First-principles data

We ran r2SCAN on rhombohedral cadmium zinc oxide (Cd2Zn5O7) (R3m, no. 160) (cell parameters taken from Mg2Zn5O7) and found that its nearest-neighbor distance averaged over all atoms is 1.932 Å and its average distance from the Cd site to its 4 nearest neighbors is 2.102 Å.

When Ba2N (P4/nmm) (on the lattice of Ba2O) is calculated with r2SCAN, the nearest-neighbor distance averaged over all atoms is 2.443 Å and the average distance from the N site to its 5 nearest neighbors is 2.670 Å.

When tetragonal copper bismuth sulfide (Cu3BiS4) (I-42m, no. 121) (cell parameters taken from Cu3SbS4) is calculated with r2SCAN, the nearest-neighbor distance averaged over all atoms is 2.289 Å and the average distance from the Bi site to its 4 nearest neighbors is 2.596 Å.

We ran r2SCAN on orthorhombic indium gallium aluminum arsenide (In2GaAl3As6) (C222, no. 21) (cell parameters taken from In2GaAl3Sb6) and found that its nearest-neighbor distance averaged over all atoms is 2.698 Å and its average distance from the As site to its 4 nearest neighbors is 2.726 Å.

We ran r2SCAN on MoP (P-6m2) (+1.5% biaxial strain in the (0001) plane, other dimensions held) and found that its nearest-neighbor distance averaged over all atoms is 2.475 Å, its d_min(P–first shell) is 2.475 Å and its maximum distance from P to its first-shell neighbors is 2.475 Å.

We ran r2SCAN on hexagonal NbS (niobium(II) sulfide) (P-6m2, no. 187) (+2% (10-10) biaxial strain, out-of-plane dimension fixed) and found that its nearest-neighbor distance averaged over all atoms is 2.555 Å, its d_min(S–first shell) is 2.555 Å and its maximum distance from S to its first-shell neighbors is 2.565 Å.

We ran r2SCAN on cubic magnesium titanium oxide (MgTi2O4) (Fd-3m, no. 227) (+2% uniaxial deformation along [001], cell otherwise fixed) and found that its nearest-neighbor distance averaged over all atoms is 1.995 Å, its d_min(O–first shell) is 1.971 Å and its maximum distance from O to its first-shell neighbors is 2.063 Å.

We ran r2SCAN on hexagonal Cu-Hf-Sn compound CuHfSn (P6_3mc, no. 186) (cell parameters taken from CuTiSn) and found that its nearest-neighbor distance averaged over all atoms is 2.636 Å and its average distance from the Hf site to its 14 nearest neighbors is 2.963 Å.

We ran HSE06 on rhombohedral Sc2SbAsO6 (R3m, no. 160) (+1.6% (10-10) biaxial strain, out-of-plane dimension fixed) and found that its nearest-neighbor distance averaged over all atoms is 1.927 Å, its d_min(Sb–first shell) is 1.989 Å and its maximum distance from Sb to its first-shell neighbors is 1.989 Å.

We ran r2SCAN on cubic Ti-Pd-Ag compound Ti2PdAg (Fm-3m, no. 225) (cell parameters taken from Sc2PdAg) and found that its nearest-neighbor distance averaged over all atoms is 2.904 Å and its average distance from the Ti site to its 8 nearest neighbors is 2.904 Å.

We ran r2SCAN on RbHS (I4mm) (on the lattice of CsHS) and found that its nearest-neighbor distance averaged over all atoms is 1.969 Å and its average distance from the Rb site to its 10 nearest neighbors is 3.567 Å.

When monoclinic HgBiOSe (C2, no. 5) (cell parameters taken from HgBiOS) is calculated with r2SCAN, the nearest-neighbor distance averaged over all atoms is 2.386 Å and the average distance from the Se site to its first coordination shell is 2.502 Å.

We ran r2SCAN on tetragonal magnesium zinc oxide (Mg4Zn3O7) (I4/mmm, no. 139) (-4.5% (001) biaxial strain, out-of-plane dimension fixed) and found that its nearest-neighbor distance averaged over all atoms is 2.019 Å, its d_min(Zn–first shell) is 2.019 Å and its maximum distance from Zn to its first-shell neighbors is 2.196 Å.

We ran r2SCAN on TiTaWAg (P4mm) (on the lattice of TiTaWRu) and found that its nearest-neighbor distance averaged over all atoms is 2.689 Å and its average distance from the Ag site to its 8 nearest neighbors is 2.805 Å.

We ran r2SCAN on rhombohedral V2CAl (R-3m, no. 166) (cell parameters taken from V2CSn) and found that its nearest-neighbor distance averaged over all atoms is 2.266 Å and its average distance from the Al site to its 12 nearest neighbors is 3.004 Å.

When rhombohedral ordered GaAs0.5Sb0.5 (R-3m, no. 166) (cell parameters taken from Al2AsSb) is calculated with PBEsol, the nearest-neighbor distance averaged over all atoms is 2.685 Å and the average distance from the Ga site to its 6 nearest neighbors is 2.747 Å.

We ran r2SCAN on rhombohedral La-Au-Ga compound LaAuGa2 (R-3m, no. 166) (+3% (0001) biaxial strain, out-of-plane dimension fixed) and found that its nearest-neighbor distance averaged over all atoms is 2.835 Å, its d_min(Ga–first shell) is 2.705 Å and its maximum distance from Ga to its first-shell neighbors is 3.484 Å.

We ran r2SCAN on wurtzite zinc monosulfide (P6_3mc, no. 186) (+2% (10-10) biaxial strain, out-of-plane dimension fixed) and found that its nearest-neighbor distance averaged over all atoms is 2.356 Å, its d_min(Zn–first shell) is 2.356 Å and its maximum distance from Zn to its first-shell neighbors is 2.377 Å.

We ran r2SCAN on monoclinic lead sulfide (Pb6S5) (C2/m, no. 12) (+2% (001) biaxial strain, out-of-plane dimension fixed) and found that its nearest-neighbor distance averaged over all atoms is 2.981 Å, its d_min(S–first shell) is 2.975 Å and its maximum distance from S to its first-shell neighbors is 3.026 Å.

We ran r2SCAN on orthorhombic Rh-Pt-Cu compound Rh2PtCu3 (Amm2, no. 38) ([100], [010] shear strain component = +4.5%) and found that its nearest-neighbor distance averaged over all atoms is 2.573 Å, its d_min(Pt–first shell) is 2.620 Å and its maximum distance from Pt to its first-shell neighbors is 2.740 Å.

When tetragonal Sc-Co-Au compound Sc3CoAu2 (P4/mmm, no. 123) (cell parameters taken from Sc3CoPd2) is calculated with PBEsol, the nearest-neighbor distance averaged over all atoms is 2.748 Å and the average distance from the Au site to its 14 nearest neighbors is 3.005 Å.

We ran r2SCAN on rhombohedral ordered Hg0.75Zn0.25Se (R3m, no. 160) (+2% (11-20) biaxial strain, out-of-plane dimension fixed) and found that its nearest-neighbor distance averaged over all atoms is 2.623 Å, its d_min(Hg–first shell) is 2.688 Å and its maximum distance from Hg to its first-shell neighbors is 2.702 Å.

We ran r2SCAN on tetragonal ordered BeSn0.5Si0.5P2 (I-4, no. 82) (+3% (001) biaxial strain, out-of-plane dimension fixed) and found that its nearest-neighbor distance averaged over all atoms is 2.277 Å, its d_min(P–first shell) is 2.223 Å and its maximum distance from P to its first-shell neighbors is 2.525 Å.

We ran r2SCAN on trigonal vanadium tantalum niobium carbide (VTaNbC3) (P-3m1, no. 164) (cell parameters taken from TiTaNbC3) and found that its nearest-neighbor distance averaged over all atoms is 2.196 Å and its average distance from the V site to its 6 nearest neighbors is 2.167 Å.

We ran r2SCAN on cubic Li-Ag-Al compound LiAg2Al (Fm-3m, no. 225) (cell parameters taken from YAg2Al) and found that its nearest-neighbor distance averaged over all atoms is 2.945 Å and its average distance from the Li site to its 8 nearest neighbors is 2.945 Å.

We ran r2SCAN on LaInC (P4/nmm) (on the lattice of LaInO) and found that its nearest-neighbor distance averaged over all atoms is 2.672 Å and its average distance from the C site to its 4 nearest neighbors is 2.436 Å.

When orthorhombic ordered Sn0.5Ge0.4Si0.1 (Imm2, no. 44) ([001], [100] shear strain component = +2.25%) is calculated with r2SCAN, the nearest-neighbor distance averaged over all atoms is 2.608 Å, the d_min(Sn–first shell) is 2.635 Å and the maximum distance from Sn to its first-shell neighbors is 2.791 Å.

We ran r2SCAN on tetragonal CuO (copper monoxide) (P4_2/mmc, no. 131) (cell parameters taken from AgO) and found that its nearest-neighbor distance averaged over all atoms is 2.131 Å and its average distance from the Cu site to its 4 nearest neighbors is 2.131 Å.

When cubic KPN2 (Fd-3m, no. 227) (cell parameters taken from RbPN2) is calculated with PBEsol, the nearest-neighbor distance averaged over all atoms is 1.993 Å and the average distance from the K site to its 20 nearest neighbors is 3.161 Å.

When tetragonal HfZrCO (P4/mmm, no. 123) (cell parameters taken from HfZrCN) is calculated with r2SCAN, the nearest-neighbor distance averaged over all atoms is 2.302 Å and the average distance from the O site to its 6 nearest neighbors is 2.306 Å.

We ran r2SCAN on monoclinic ordered LaAlTe0.5Se1.5 (Pm, no. 6) (cell parameters taken from La2Ga2TeSe3) and found that its nearest-neighbor distance averaged over all atoms is 2.685 Å and its average distance from the Al site to its first coordination shell is 2.539 Å.

We ran r²SCAN+D3(BJ) on trigonal Zr3S2Se4 (P-3m1, no. 164) (cell parameters taken from Pt3S2Se4) and found that its nearest-neighbor distance averaged over all atoms is 2.581 Å and its average distance from the Zr site to its 6 nearest neighbors is 2.581 Å.